1. MgS [P63mc]: LAK mean electron mass 0.29 m_e
2. Sc2GaAlN4 [Cm]: WC mean electron mass 0.40 m_e
3. GaAl4P5 [Imm2], +1% uniaxial strain along [010], other dimensions held: PBE (remark: doubtful) mean electron mass 0.35 m_e
4. cotunnite-type calcium hydride: PBE (remark: doubtful: the result may have an error that comes from the set-up or the analysis) mean electron mass 0.77 m_e
5. copper manganese oxide (CuMnO<sub>2</sub>) [P-1]: PBEsol mean electron mass 0.94 m_e
6. magnesium lutetium oxide (MgLu<sub>2</sub>O<sub>4</sub>) [I4/mmm]: PBE mean electron mass 0.35 m_e
7. scandium lead niobium oxide (ScPb<sub>2</sub>NbO<sub>6</sub>) [Amm2], -1.5% biaxial strain in the (001) plane: BLYP mean electron mass 1.03 m_e
8. ZrSiO4 [I41/amd]: WC (remark: doubtful) mean electron mass 4.69 m_e
9. sodium niobate (NaNbO<sub>3</sub>) [Amm2], -3% uniaxial strain along [010]: PBEsol mean electron mass 0.48 m_e
10. manganese(II) chloride (MnCl<sub>2</sub>) [C2/m], +4.5% shear strain between [010] and [100]: rev-vdW-DF2 (remark: doubtful) mean electron mass 2.26 m_e
11. strontium hafnium oxide (SrHfO<sub>2</sub>) [R3m]: vdW-DF-C09 (remark: doubtful) mean electron mass 0.88 m_e
12. Ba3Zr2HfO9 [P-3m1]: PW91 mean electron mass 0.49 m_e